Computed values

HISS gives hydrogen interstitial close to the amorphous Al2O3/amorphous InGaZn4O7 interface (depth of 4.4 Å in amorphous InGaZn4O7 from interface 2, 1 O neighbor(s) in charge state +1, 1 In and 1 Zn neighbor(s) in charge state -1) (remark: one site in one model; one charge is only metastable; the glass itself may hold the carrier; its depth differs with its charge; the same calculation in HSE06 missed its lab check) a transition level above valence band of amorphous InGaZn4O7 (+1/-1) of 3.71 eV. r²SCAN predicts that S-decorated O vacancy near the interface of amorphous HfO2 on amorphous InGaZn4O7 (distance from interface 1 into the amorphous HfO2: 0.2 Å) (remark: one site in one model; one charge is only metastable; includes a wider rearrangement of the stack; the same calculation in HSE06 missed its lab check) has a transition level above valence band of amorphous InGaZn4O7 (+4/+3) of 2.05 eV, a transition level above valence band of amorphous InGaZn4O7 (+4/0) of 1.40 eV and a transition level above valence band of amorphous InGaZn4O7 (+2/+1) of 1.88 eV.